Q: What does RPBE on r²SCAN geometries give for Fe dissolved in hexagonal MoP [P-6m2, no. 187] (chemical potentials bounded by the elemental phases or spontaneous vacancy formation, competing compounds not considered) (remark: the same calculation in r2SCAN missed its lab check; this route is in doubt)?
A: The equilibrium activation energy of diffusion by P vacancies, from its most stable site (Mo-rich) is 3.79 eV and the equilibrium activation energy of diffusion by P vacancies, from its most stable site (P-rich) is 7.55 eV.